Simulation summary

Mo1 Se4 Te4 W3 (space group #6)
functional: PBE+D3(BJ)
volume: 22.1 Å³ per atom

hexagonal perovskite CsMgCl3, neutral vacancy on the Mg sublattice (V_Mg), 30-atom supercell, referenced to the pure elements
functional: SevenNet-l3i5 (machine-learned potential)
defect formation energy: 6.43 eV

D022 VAl3 (space group #139), (100) face, 9.4-Å-thick slab
functional: DFT (PBE)
surface energy: 1.90 J/m²

Au2 Ge2 Mg1 Ti1 (space group #160), (11-20) face, 6.4-Å-thick slab
functional: PET-OMAD-S (machine-learned potential)
surface energy: 1.18 J/m²